Computed values

| Crystal | Case | Functional | Remark | Result |
|---|---|---|---|---|
| solid Sn(C12H28NP2Te2)2 (C12H28NP2Te2 has SMILES CC(C)P(=[Te])(N=P([Te-])(C(C)C)C(C)C)C(C)C) | crystalline molecular solid, C2/c symmetry, primitive-cell Z = 4 | r2SCAN+rVV10//rev-vdW-DF2 | the same calculation in rev-vdW-DF2 missed its lab check on differences between like compounds | energy of sublimation in the static-lattice approximation 223.8 kJ/mol; enthalpy of sublimation at 298 K, estimated as the static sublimation energy minus 2RT 218.8 kJ/mol |
| gaseous GaH2Ph | name: dihydrido(phenyl)gallium | ωB97M-V//ωB97X-D3(BJ) | not checked against measurements | IE_v 9.22 eV; adiabatic ionization energy (AIE) 8.89 eV; vertical electron affinity 0.18 eV; adiabatic electron affinity EA_ad 0.35 eV; first VDE of the corresponding monoanion 0.92 eV |
| clean amorphous Al2O3 surface | ligand transfer O* + SO2Cl2 → O-SO2Cl* + Cl*, which hands Cl to a top Al atom (originally bonded to 3 O), lateral cell area of 1.11 nm² | r2SCAN+rVV10 | one patch of a glass that a learned potential made | r(Cl-Al) at the TS, bond formed 2.56 Å; r(S-O) at the TS, bond formed 2.37 Å; interatomic S-Cl distance in the activated complex (bond cleaved by the reaction) 2.16 Å; lower bound on the imaginary frequency of the first-order saddle point 102 cm⁻¹ |
| gaseous GeEt⁺ | singlet, cation of: ethylgermanium | ωB97X-D3(BJ) | - | zero-point vibrational energy (ZPVE) 1.721 eV; lowest normal-mode frequency (harmonic) 156 cm⁻¹; highest vibrational frequency in the harmonic approximation 3208 cm⁻¹ |